According to r²SCAN-D4//ωB97X-D3(BJ), the gas-phase dissociative electron attachment e⁻ + Ti(MeCp)F3 → Ti(MeCp)F2⁻ + F (remark: not checked against measurements; a ground state's spin is unsure) has a thermochemical reaction threshold ΔE(0 K) of 5.14 eV.
At the r²SCAN+rVV10//rev-vdW-DF2 level, H loss from Si3H8* to give SiH3SiH2SiH2* and H* on Si-terminated C49-TiSi2(021) (a axis shortest, b axis longest) (remark: the same calculation in rev-vdW-DF2 missed its lab check; the barrier may be too low, as DFT didn't follow the whole path) shows a transition-state energy relative to the gas-phase reactant of -0.86 eV.
At the r²SCAN level, a substitutional Ag impurity at the Ta site (AgTa) in B-tantalum pentoxide (remark: this charge state isn't settled) shows a nearest-neighbour Ag–O distance, charge state +4 of 1.94 angstrom and an off-center displacement of Ag (charge state +4) of 0.30 angstrom.
According to r²SCAN+rVV10//rev-vdW-DF2, the splitting of an adsorbed N2H4 molecule into 2 NH2 adspecies on Ir(111) (remark: not checked against measurements) has a ΔEr (each adsorbed species calculated separately) of -1.27 eV.
At the r²SCAN with semicore states level, an O atom (bonded to 2 In and 1 Zn at 1.92 to 2.09 Å) in amorphous InGaZnO4 with a low mass density of 5.24 g cm⁻³ (quenched sample no. 2, free of defects) (remark: such values missed their lab check; a learned potential made the glass) shows a ¹⁷O QCC (C_Q) of 5.28 MHz.
At the rev-vdW-DF2 level, SiN/Ru(10-15) shows a net Bader charge of the adsorbate of -0.24 e, a Δφ on adsorption at 1.35 nm² per adsorbate of 0.09 eV and a highest harmonic wavenumber of the adsorbate of 725 1/cm.
According to r²SCAN+rVV10, a vacuum-separated Hf0.5Zr0.5O2 (100) slab containing 7 cation planes and constructed from the antipolar orthorhombic structure (space group Pbca) (10.0 x 5.2 x 5.1 Å reference cell for hkl, interleaved Hf and Zr planes, uncovered surfaces) (remark: not checked against measurements) has a layer-averaged cation Bader charge (cation layer 1, numbered from the side with the higher vacuum level) of 2.60 e, a layer-averaged cation Bader charge (cation layer 2, numbered from the side with the higher vacuum level) of 2.67 e, a layer-averaged cation Bader charge (cation layer 3, numbered from the side with the higher vacuum level) of 2.66 e, a layer-averaged cation Bader charge (cation layer 4, numbered from the side with the higher vacuum level) of 2.67 e, a layer-averaged cation Bader charge (cation layer 5, numbered from the side with the higher vacuum level) of 2.67 e and a layer-averaged cation Bader charge (cation layer 6, numbered from the side with the higher vacuum level) of 2.66 e.
At the binary-encounter-Bethe (BEB) theory on Hartree-Fock orbitals with an ωB97M-V threshold level, gaseous SnH2(AsH3) (name: (arsine)dihydridotin) (remark: not checked against measurements) shows an electron-impact total ionization cross section (TICS) at 70 eV of 10.6 Å², an electron-impact total ionization cross section (TICS) at 100 eV of 9.54 Å², an electron-impact total ionization cross section (TICS) at 200 eV of 6.80 Å², an electron-impact total ionization cross section (TICS) at 500 eV of 3.68 Å² and an electron-impact total ionization cross section (TICS) at 1000 eV of 2.16 Å².
At the GGA-PBEsol level, a N interstitial (N_i) in Rh (rhodium) [Fm-3m] (ground-state configuration along the migration path) (remark: this method missed its lab check) shows an isotropic elastic dipole (positive for lattice expansion) of 15.1 eV.
According to HSE, wurtzite Al0.75Sc0.25N with Zn on 2.08% of the cation sites and Si on 2.08% of the cation sites (stress-free, one quasi-random Al34Sc12SiZnN48 cell) has a longitudinal acoustic velocity along c (open circuit) of 9.33 km s⁻¹.
At the LAK level, B19 WIr (relaxed using the r2SCAN functional, b the shortest axis and c the longest) shows a specific Sharvin conductance, (001) plane of 0.760 ×10¹⁵ S/m², a specific Sharvin conductance, (100) plane of 0.974 ×10¹⁵ S/m², a specific Sharvin conductance, (010) plane of 0.956 ×10¹⁵ S/m², a specific Sharvin conductance, (110) plane of 1.01 ×10¹⁵ S/m², a specific Sharvin conductance, (101) plane of 0.919 ×10¹⁵ S/m² and a specific Sharvin conductance, (011) plane of 0.950 ×10¹⁵ S/m².
According to r²SCAN, O-vacancy defect in a-In-Ga-Zn-O of metal composition In:Ga:Zn = 4:1:1 (atomic) (174-atom supercell, sample 1) (remark: a learned potential made the glass; not checked against measurements) has an all-O-site mean energy relative to the global minimum found, q = +2, each site only locally optimized of 1.62 eV and a spread (standard deviation) of the site energies over all O sites in charge state +2, each locally relaxed of 0.72 eV.
According to r²SCAN+rVV10, a free-standing (001) film of 8 cation layers cut from tetragonal (P42/nmc) HfO2 (indexed on a 3.6 × 3.6 × 5.2 Å cell, bare) (remark: not checked against measurements) has a surface stress f along the 5.04 Å cell axis (f > 0 for tension) of 2.15 N/m, a surface stress τ transverse to the 5.04 Å unit-cell edge (τ > 0 tensile) of 2.15 N/m and a magnitude of the shear component of the surface stress along the 5.04 Å axis of 6.17 N/m.
According to PBE0-D3(BJ), the gas-phase reaction Sn(NEtMe)4 + H2O → Sn(NEtMe)3(OH) + HNEtMe (remark: not checked against measurements) has an enthalpy change of the reaction at 298 K of -29.9 kJ mol⁻¹ and a ΔS(298 K, 1 bar) for the reaction of 40 J/(mol K).
According to DFT-LDA, yttrium-doped tetragonal Hf0.5Zr0.5O2 (space group P42/nmc) with Y on 12.5% of its cation sites and compensating vacancies on 3.12% of its O sites (epitaxially strained to the (111) plane of the polar phase at -2% biaxial strain, in its own lowest-energy orientation, single Hf14Zr14Y4O62 SQS) (remark: the same calculation in r2SCAN+rVV10 missed its lab check; linear only in small fields; functionals disagree widely) has an average clamped static dielectric constant of 30.1, a static ε^S33 in the film frame, fourfold axis at ~55° to the film normal of 34.8, a lowest principal clamped static permittivity ε^S of 24.8, a middle principal static relative permittivity at fixed strain of 30.1 and a largest eigenvalue of the static dielectric tensor at fixed strain of 35.3.
According to B3LYP-D4/C-PCM, the aqueous cleavage of the Ge-Ge bond of GeH(GeH3)(SiH3)-GeH3 (a cluster model of SiGe) by HF2⁻ (3 further explicit waters, etchant at 1 mol/L, direct path with no adduct) (remark: this method missed its lab check; ωB97M-V's barriers for Ge and SiGe are far above those from measured etch rates) has a Gibbs free energy increase at 25 °C between the two points that define the ωB97M-V barrier of 167.8 kJ mol⁻¹.
At the DD-RSH-CAM level, a substitutional Si impurity at the O site (SiO) in ferroelectric lithium tantalate (remark: an unsure finite-size correction) shows a (+4/+6) thermodynamic transition level above the valence band edge of 4.90 eV and a (+4/+6) thermodynamic transition level below the conduction band edge of 1.72 eV.
At the r²SCAN level, a Ga atom (bonded to 5 O at 1.87 to 2.11 Å) in amorphous oxide of Ga and Zn in the atomic ratio 5:1 (quenched sample no. 2, free of defects) (remark: such values missed their lab check; a learned potential made the glass) shows a ⁷¹Ga C_Q of 11.4 MHz and a quadrupolar asymmetry of 0.58.
According to PBEsol on r²SCAN geometries, amorphous WN with one W atom replaced by B (mean of the per-site values) (remark: not checked against measurements; a learned potential made the glass; only 2 sites gave a value; sites were chosen for an easy hop of the host's atom) has a jump barrier into an adjacent tungsten vacancy of 0.96 eV.
At the GGA-PBEsol level, Ba-doped monoclinic Hf0.5Zr0.5O2 (P21/c) with Ba on 3.12% of cation sites and charge-compensating vacancies on 1.56% of O sites (epitaxially strained to the (111) plane of the polar phase at -1% biaxial strain, in its own lowest-energy orientation, single Zr16Hf15BaO63 SQS) (remark: not checked against measurements; the monoclinic phase is strongly distorted) shows a smallest of the three pseudocubic lattice parameters of 5.080 angstrom, a bpc (apc ≤ bpc ≤ cpc) of 5.161 angstrom and a longest pseudocubic lattice constant of 5.379 angstrom.
At the r²SCAN level, a Zn atom (bonded to 3 O; to 4 O without the defect; 2.36 Å from the defect) at an O vacancy holding one H (charge +1; as H on metal; the missing O was bonded to 4 Zn; nearest metals Zn at 1.9 Å, Zn at 2.1 Å, Zn at 2.4 Å, Zn at 2.8 Å and Zn at 2.9 Å) in amorphous indium gallium zinc oxide with an atomic ratio of In:Ga:Zn = 1:1:4 (remark: such values missed their lab check; a learned potential made the glass) shows a C_Q (e²qQ/h) of ⁶⁷Zn of 42.3 MHz and a quadrupolar asymmetry of 0.36.
At the PBE0-D3(BJ) level, gaseous ZrBr(OMe)3 shows a total dipole moment of 3.92 D, an energy of the highest-lying occupied molecular orbital of -7.74 eV, a calculated HOMO-LUMO separation of 7.28 eV, a vibrational zero-point energy of 328.7 kJ mol⁻¹, a S°(298 K) of 500 J/(mol K) and an ω of the strongest IR band (harmonic) of 1207 1/cm.
According to ωB97M-V//ωB97X-D3(BJ), gaseous NbF3(NCO) (name: trifluoro(isocyanato)niobium) (remark: not checked against measurements; a ground state's spin is unsure; spin-contaminated) has an EA_ad of 1.81 eV.
At the PBE0-D3(BJ)//ωB97X-D3(BJ) level, the gas-phase dissociative ionization e⁻ + Si(CH2tBu)F3 → SiF3 + CH2tBu⁺ (rearranged) + 2 e⁻ (remark: not checked against measurements) shows a thermochemical reaction threshold ΔE(0 K) of 10.49 eV.
At the ωB97M-V//ωB97X-D3(BJ) level, gaseous GaHPh (name: hydrido(phenyl)gallium) (remark: not checked against measurements) shows an AIE of 6.24 eV.
According to r²SCAN+rVV10, the etch step *NH + HCl(g) → Cl (on 1 Al) + *NH-H (HCl splitting its H-Cl bond; once the site has reacted with 1 HCl) on uncovered AlN (10-10) crystal face (simulation cell of 0.93 nm²) has a vibrational zero-point correction to ΔE‡ with respect to the pre-reaction adsorption complex of -0.05 eV, a ZPE correction to the transition-state energy relative to the separated reactants of 0.00 eV, a ΔZPE for reactant adsorption of 0.05 eV and a zero-point energy correction to the reaction energy relative to the separated reactants of 0.16 eV.
At the DD-PBE0 on HSE06 geometries level, B on Si's site in 4H-SiC [P63mc] (4H polytype, charge 0, spin 1/2, on the hexagonal site of Si, about Cs symmetry, nucleus: Si with 4 C at 1.86 to 1.89 Å, 1.86 Å from the atom with the most spin, mean of 2 alike) shows a N↑ − N↓ in the atom's Voronoi cell of 0.007 electrons.
According to r²SCAN+rVV10//rev-vdW-DF2, CCHCHCC(a) → CHCHC(a) + C2(a), Al3Sc(111), Al/Sc termination (remark: not checked against measurements; the surface itself rearranges) has a ΔEr (each adsorbed species calculated separately) of -0.17 eV.
At the rev-vdW-DF2 level, Ti(cyclo[CCHCHCHCH])Cl3 adsorbed on Al-terminated Al3Ti(110) shows a shortest interfacial Ti–Al bond, adsorbate Ti to surface Al of 2.80 angstrom, a minimum Ti(ads)-Ti(surf) bond distance of 2.83 angstrom, a shortest interfacial C–Al bond, adsorbate C to surface Al of 2.10 angstrom, a shortest interfacial Cl–Al bond, adsorbate Cl to surface Al of 2.33 angstrom, a titanium–carbon bond length in the adsorbate of 2.19 angstrom and a longest intra-adsorbate C-C bond length of 1.48 angstrom.
According to HSE, Cu3Au-type ZrPt3 (DFT-r2SCAN optimised crystal structure) has a specific Sharvin conductance, (001) plane of 0.0905 ×10¹⁵ S/m², a specific Sharvin conductance, (110) plane of 0.101 ×10¹⁵ S/m² and a specific Sharvin conductance, (111) plane of 0.105 ×10¹⁵ S/m².
According to DFT-LDA, polar o-ZrO2 with 3.12% of the cations replaced by Mg and 1.56% of the O sites left vacant as compensation ((001) growth plane, -1% biaxial strain, disorder represented by a single quasi-random Zr31MgO63 supercell) (remark: not checked against measurements) has an average clamped static dielectric constant of 24.0, an out-of-plane static dielectric constant at fixed strain of 26.6, a mean optical dielectric constant of 5.41, a long-axis (a) static dielectric constant, strain-clamped of 20.3, a static dielectric constant along b at fixed strain of 25.0 and a static dielectric constant along the polar c axis at fixed strain of 26.6.
At the scalar-relativistic r²SCAN level, an isolated pair of neutral Ar and Cr atoms (lowest electronic state found, the interaction energy over the bare nuclei's repulsion) (remark: not checked against measurements) shows a φ(r = 1.1 Å) of 0.00913, a φ(r = 1.2 Å) of 0.00678, a φ(r = 1.3 Å) of 0.00504, a φ(r = 1.4 Å) of 0.00372, a φ(r = 1.5 Å) of 0.00274 and a φ(r = 1.6 Å) of 0.00202.